Calculated properties

monoclinic Ir2PtNiSi4 [Pm], gallium atom occupying a silicon lattice site (site 4 of 4), doped with 6.25% gallium by PBE → unit cell dimension a 5.440 angstrom, unit-cell parameter b 3.474 angstrom, c 6.064 angstrom, ⟨dNN⟩ (dopant site, 8-fold coordination) 2.620 angstrom, ΔV/V (per-atom volumes) 0.661 %
trigonal Zr6CN5 [P-3m1], sulfur atom occupying a nitrogen lattice site (site 2 of 3), doped with 5% sulfur by r²SCAN → unit cell dimension a 3.282 angstrom, c 16.05 angstrom, ⟨dNN⟩ (dopant site, 6-fold coordination) 2.486 angstrom, ΔV/V (per-atom volumes) 1.898 %
rhombohedral germanium(II) telluride, arsenic atom occupying a tellurium lattice site, +1.6% (0001) epitaxial strain, dopant fraction 1/16 by PBEsol → unit cell dimension a 4.230 angstrom, c 10.14 angstrom, ⟨dNN⟩ (dopant site, 6-fold coordination) 2.808 angstrom, ΔV/V (per-atom volumes) -1.929 %
ZrV2CN2 [P3m1], S substituting for N (next to 3 V and 3 Zr), 25% S by r²SCAN → unit cell dimension a 3.106 angstrom, c 7.792 angstrom, ⟨dNN⟩ (dopant site, 6-fold coordination) 2.601 angstrom, ΔV/V (per-atom volumes) 9.231 %